{"formula": "barium ruthenium oxide (Ba3RuO6)", "sg": "No. 148", "xc": "r²SCAN", "calculated density [g/cc]": 5.57, "energy relative to competing phases [meV atom⁻¹]": 103, "cohesive energy (E_coh) [eV per atom]": 5.16, "N(EF) [per eV per atom]": 0.61}